Ti4Ir7Ge6 (space group Im-3m), neutral Ge-on-Ir antisite (6-fold site), 34-atom cell
functional: MS-B86bl
density of electronic states g(E) within roughly 0.4 eV on either side of the Fermi level: 0.640 states/eV per atom

orthorhombic In4AlP4As (space group Imm2), Cd replacing In (site 3 of 4), substituted fraction x = 1/12
functional: DFT-PBEsol
energy of substitution: 1.00 eV